DFT results

Po1 Se4 Te1 (space group P2/m) by r²SCAN+rVV10 → mixing energy relative to TeSe2 and PoSe2 in the R-3m structure 2.106 meV per atom